DFT results

## gold gallium hafnium oxide (AuGaHfO3) (Pbca)
r2SCAN meta-GGA results
formation energy: -2.42 eV/atom

## intermetallic Ta3Ir3Bi2 (Cm)
r²SCAN+rVV10 results
volume: 20.4 Å³/atom